DFT results

ZrWN2 [R-3m] by GGA-PBEsol => density of electronic states g(E) within roughly 0.2 eV on either side of the Fermi level 0.454 states/eV per atom, average electron speed at the Fermi level 6.336 10⁵ m/s
barium strontium iridium oxide BaSrIrO4 [#107] by GGA-PBE => a 4.003 Å, c-axis length 13.16 Å, D_calc 7.577 g/cm^3, avg. NN distance rNN 2.193 Å, shortest Ba–X distance (X in the first shell) 2.567 Å, distance from Ba to its farthest first-shell neighbor 2.897 Å
ordered PdIrGe0.5Si0.5 [#187] by DFT-LDA => density of electronic states g(E) within roughly 0.2 eV on either side of the Fermi level 0.494 states/eV per atom
MgSnGe2N4 [#8] by DFT-LDA => mean atomic volume 13.0 Å³ per atom
PbSiF6 [#148], (10-10)-plane biaxial strain: +1% by GGA-PBEsol => conduction-band effective mass 0.84 m₀
Hf4ZrCN4 [#160] by GGA-PBE => mean atomic volume 12.0 Å³ per atom
NdMn2Si2 [I4/mmm], -2% uniaxial strain along [001] by PET-OMat-S (machine-learned potential) => E_strained − E_unstrained 2.567 meV per atom, σ (uniaxial, tension positive) -2.571 GPa
ZrSiC2 [#156] by r²SCAN => mean atomic volume 13.3 Å³ per atom
yttrium indium gallium nitride YInGa2N4 [#160] by GGA-PBEsol => D_calc 7.239 g/cm^3, avg. NN distance rNN 2.230 Å, a 3.210 Å, c-axis length 30.79 Å, avg. NN distance at the In site (6 neighbors) 2.309 Å
LaCuSbCl [R3m] by WC => calculated smallest valence-to-conduction band gap at the same k-point 1.455 eV
BiAlPAs [P3m1] by PET-OMAD-S (machine-learned potential) => mean atomic volume 27.4 Å³ per atom
lead zinc sulfide PbZnS2 [#166], at p = 2 GPa by PET-OMat-S (machine-learned potential) => mean atomic volume 20.8 Å³ per atom
ordered Na0.25Li0.75H [#47] by HSE06@PBE => calculated smallest valence-to-conduction band gap at the same k-point 4.545 eV
Cs4MgAs2Cl12 [#166], (10-10) biaxial strain, ε∥ = +1%, ε⊥ = 0 by GGA-PBEsol (remark: doubtful) => reciprocal of the direction-averaged inverse hole effective mass 1.978 m₀
Hf2TiC2N [#164] by MACE-MPA-0 (machine-learned potential) => stiffness matrix element C44 185.5 GPa, νH 0.205, longitudinal wave speed cL in a polycrystal 6.782 km/s, vt (polycrystal) 4.131 km/s, ΘD (elastic) 601.6 K
ordered ZnSe0.5Te0.5 [#47] by GGA-PBE => G_Hill 33.57 GPa, Hill-averaged Young's modulus 86.89 GPa, highest Γ-point phonon frequency of the simulation cell 169.5 cm⁻¹, νH 0.294, longitudinal wave speed cL in a polycrystal 4.203 km/s, vt (polycrystal) 2.270 km/s